First-principles data

compound; symmetry; case; method; remark; result
orthorhombic NPr₃S₃; Pnma; (100) surface, S-terminated, with Pr beneath; r²SCAN; -; outer atoms move out from slab middle (S) 0.07 Å
hexagonal lanthanum oxide; P3̄m1; lanthanum vacancy adjacent to substitutional germanium on the lanthanum site; HSE; "some electrons of Ge_La–v_La(-6) may be the host's own; Ge_La–v_La(-6) may not be converged; Ge_La–v_La can rearrange into a lower defect; the host may rearrange around Ge_La–v_La(-6)"; net spin moment (charge -6) 0 μB
monoclinic O₂₂Si₄Sr₄Ti₅; C2/m; (001) surface, terminated by 2 O, with Sr₂Si beneath, from the bulk band edges; r²SCAN; -; electron affinity 3.81 eV
Ba2LaTaO6; P21/c; Ba vacancy; HSE; -; "transition level above valence band (0/-2) 1.02 eV; transition level below conduction band (0/-2) 4.08 eV"
beta-zirconium nitride chloride; -; neutral nitrogen vacancy, N-rich; r2SCAN+rVV10; -; formation energy 3.52 eV
orthorhombic strontium scandium aluminum selenide Sr₂ScAlSe₅; Cmc2₁; (100) surface, terminated by a half layer of Sr₂ScAlSe₅, with Sr₂ScAlSe₅ beneath, from the bulk band edges; r2SCAN+rVV10; -; electron affinity 3.32 eV
PdAs2O6; P-31m; (10-10) surface, ending in 2 O over As; r²SCAN; -; moment within spheres of topmost atoms (Pd) 0.01 μB
hexagonal potassium hafnium hydride K₂HfH₆; P6̄2m; substitutional terbium on the potassium site, in equilibrium with the phases into which the crystal would decompose; r2SCAN with HSE06 band edges; -; "formation energy with Fermi level at valence band top (charge +2) -4.64 eV; formation energy with Fermi level at valence band top (charge +1) -1.18 eV; formation energy with Fermi level at valence band top (charge 0) 2.83 eV; formation energy with Fermi level at valence band top (charge -1) 7.39 eV; formation energy with Fermi level at valence band top (charge -2) 12.97 eV"